Simulation summary

compound, space group, system, functional, result
C6Cl4S4, "P21/c, monoclinic", -, vdW-DF-cx, calculated band gap 1.03 eV
AlIn2P2As, "I4/mmm, tetragonal", -, r2SCAN meta-GGA, bulk modulus 86 GPa
RuO4, "C2/c, monoclinic", under 3 GPa pressure, DSH, calculated smallest direct gap 5.008 eV
MnCo3Pd, Imm2, -, HSE06 hybrid DFT, density of states within about 0.2 eV of the Fermi level 0.285 states/eV per atom; spin polarisation near the Fermi level -30.05 %; largest spin moment on one atom 3.737 μB